DFT results

compound; method; result
a Σ11(113) grain boundary in Cu with C in hole 2; r2SCAN; "excess volume ΔV/A 0.701 Å; resistance-area product 0.824 fΩ m²"
Ge migration along the CH2–Si⁴⁺–O path (CH2 replacing O) at the Si(001)/SiO2 interface (model A, around site 7, Si–O–Si angles of 131° and 134°); HSE06; migration barrier height ΔE_m 0.65 eV
Se_Si at the a-Ti0.50Si0.50/Si contact (sample 14, plane 2, site 2, neighbours: 2 Ti, 3 Si); r2SCAN; "V_doped − V_undoped 14.4 Å^3; residual energy after dopant removal 0.65 eV; magnitude of the residual volume change after removing the dopant 17 Å^3"
Ga for Ge in plane 2 (site 4, with 1 Ti, 3 Ge and 1 Si as neighbours) at a contact of amorphous Ti0.33(Si,Ge)0.67 on Si0.5Ge0.5, sample 4; r2SCAN; "V_doped − V_undoped -0.947 Å^3; residual energy after dopant removal 0.00060 eV; magnitude of the residual volume change after removing the dopant 0.13 Å^3"